{"compound": "Rb2BaNpO5", "space_group": "Immm", "method": "r²SCAN", "electron effective mass [m_e]": 4.00}
{"compound": "BaAlPbH", "space_group": "P3m1", "method": "r2SCAN+rVV10 shifted to the HSE06 gap", "computed onset above band gap [eV]": 0.05, "onset of direct absorption at 10 per μm [eV]": 1.55, "direct absorption at 589 nm [per μm]": 29, "efficiency of an ideal solar cell 0.5 μm thick by direct absorption [%]": 25.4}